According to DFT (r2SCAN), Hf$_{5}$Fe$_{4}$Ir in P4/mmm, No. 123 has a Hf 5d projected DOS at the Fermi level (states/eV per Hf atom) of 0.25, a Fe 3d projected DOS at the Fermi level (states/eV per Fe atom) of 0.30 and an Ir 5d projected DOS at the Fermi level (states/eV per Ir atom) of 0.30. According to r2SCAN+U, CrVAsO$_{6}$ in P4$_{2}$nm, No. 102 has a density of states effective mass for electrons of 4.6 m_0, an electron effective density of states (Nc) at room temperature of 2.5e+20 cm^-3, an energy of the next same-spin conduction band above the lowest conduction band of 0.46 eV, a hole eff. mass of 3.0 m_0, a hole DOS mass m$_{dh}$ of 4.4 m_0 and a N$_{V}$ (300 K) of 2.3e+20 cm^-3. At the DFT (r2SCAN) level, Nb$_{5}$VRu$_{6}$ in Immm, No. 71 (remark: metallic, and in good metals electrons carry most of the heat) shows a ratio of bulk to shear moduli (K/G) of 2.85, a longitudinal wave velocity of 6.02 km/s, a shear-wave speed c$_{s}$ of 2.94 km/s, a Debye velocity of 3.31 km/s, a Θ$_{D}$ of 396 K and a κ$_{L}$,min of 1.1 W/mK. At the DFT (r2SCAN) level, Y5As4S in Immm shows a formation energy of -1.94 eV/atom.